Simulation summary

monoclinic HfO₂, P_{Hf}, charge 0, spin 1/2, about C1 symmetry, nucleus: O with 3 Hf at 2.08 to 2.14 Å, 2.8 Å from the atom with the most spin; hybrid DFT (HSE06) (remark: this charge is never the stable one); ¹⁷O Fermi contact term: -25.3 MHz; oxygen-17 anisotropic hyperfine constant b, defined by A∥ = a + 2b: -6.65 MHz; ¹⁷O quadrupolar coupling constant CQ: 0.72 MHz; η: 0.62; Voronoi spin population of the atom: 0.047 electrons; site-projected net spin of s character (PAW sphere): 0.003 electrons
alpha-quartz SiO2 (P3221), Al on Si's site, charge +1, spin 1, about C2 symmetry, nucleus: O with 1 Si at 1.60 Å and 1 Al at 1.67 Å, 2.79 Å from the atom with the most spin, mean of 2 alike; PBEsol on HSE06 geometries (remark: HSE06, which gave the structure, may spread the hole too far); ¹⁷O Fermi contact term: -3.56 MHz; oxygen-17 anisotropic hyperfine constant b, defined by A∥ = a + 2b: -6.43 MHz; ¹⁷O quadrupolar coupling constant CQ: -2.41 MHz; Voronoi spin population of the atom: 0.164 electrons